DFT results

[ωB97M-V//PBE0-D3(BJ)] the gas-phase reaction BiPh3 + HF → BiPh2F + C6H6 (remark: not checked against measurements; the barrier from the reactants' complex may be much higher): single-step enthalpy barrier at 298 K from separated reactants = 70.2 kJ/mol, ΔG‡ (298 K, 1 bar), one step, relative to separated reactants = 113 kJ/mol, ΔG‡ (500 K, 1 bar), one step, relative to separated reactants = 143 kJ/mol, ΔG‡ (700 K, 1 bar), one step, relative to separated reactants = 173 kJ/mol
[rev-vdW-DF2] an adlayer of acac on Ru(10-11), 1.59 nm² cell, acac: acetylacetonate (remark: not checked against measurements): Ē_f per adsorbate (θ = 0.6 nm⁻², zero of energy: CH4(g), H2O(g), H2(g)) = 2.91 eV, Ē_f per adsorbate (θ = 1.3 nm⁻², zero of energy: CH4(g), H2O(g), H2(g)) = 2.93 eV, Ē_f per adsorbate (θ = 1.9 nm⁻², zero of energy: CH4(g), H2O(g), H2(g)) = 2.94 eV, Ē_f per adsorbate (θ = 2.5 nm⁻², zero of energy: CH4(g), H2O(g), H2(g)) = 3.28 eV, Ē_f per adsorbate (θ = 3.2 nm⁻², zero of energy: CH4(g), H2O(g), H2(g)) = 3.58 eV, Ē_f per adsorbate (θ = 3.8 nm⁻², zero of energy: CH4(g), H2O(g), H2(g)) = 4.00 eV